GGA-PBEsol gives the (001) facet of orthorhombic TiNiP (Pnma) (film thickness 13.7 Å) a vacuum work function of 3.8 eV.

r²SCAN gives the (10-10) facet of hexagonal MgIrGe (P-62m) (film thickness 22.8 Å) a vacuum work function of 4.2 eV.